First-principles data

orthorhombic Ba3Sn5 (No. 63) (crystal structure from r2SCAN, cell edges b, a, c in order of increasing length) was studied in r2SCAN, where its ballistic conductance per unit area across the (001) plane equals 0.200 ×10¹⁵ S/m², its ballistic conductance per unit area across the (100) plane equals 0.161 ×10¹⁵ S/m², its ballistic conductance per unit area across the (010) plane equals 0.188 ×10¹⁵ S/m², its ballistic conductance per unit area across the (110) plane equals 0.183 ×10¹⁵ S/m², its ballistic conductance per unit area across the (101) plane equals 0.182 ×10¹⁵ S/m² and its ballistic conductance per unit area across the (011) plane equals 0.197 ×10¹⁵ S/m². NiAs-type NiBi (P63/mmc) was studied in TASK (remark: not checked against measurements), where its ballistic conductance per unit area across the (0001) plane equals 0.797 ×10¹⁵ S/m², its ballistic conductance per unit area across the (10-10) plane equals 0.863 ×10¹⁵ S/m², its ballistic conductance per unit area across the (11-20) plane equals 0.885 ×10¹⁵ S/m², its ballistic conductance per unit area across the (10-11) plane equals 0.833 ×10¹⁵ S/m² and its ballistic conductance per area, mean over all planes equals 0.833 ×10¹⁵ S/m². Within HSE06, cubic LuRu (No. 221) (structure optimized with r2SCAN) is found to have a ballistic conductance per unit area across the (001) plane of 0.888 ×10¹⁵ S/m², a ballistic conductance per unit area across the (110) plane of 0.998 ×10¹⁵ S/m² and a ballistic conductance per unit area across the (111) plane of 1.02 ×10¹⁵ S/m². Within r2SCAN with spin–orbit coupling, La4C2Br5 (Immm) (r2SCAN structure, axes a < b < c) (remark: without dispersion, so weakly bound layers or chains may lie too far apart) is found to have a ballistic conductance per unit area across the (001) plane of 0.0118 ×10¹⁵ S/m², a ballistic conductance per unit area across the (100) plane of 0.194 ×10¹⁵ S/m², a ballistic conductance per unit area across the (010) plane of 0.0535 ×10¹⁵ S/m², a ballistic conductance per unit area across the (110) plane of 0.175 ×10¹⁵ S/m², a ballistic conductance per unit area across the (101) plane of 0.190 ×10¹⁵ S/m² and a ballistic conductance per unit area across the (011) plane of 0.0489 ×10¹⁵ S/m².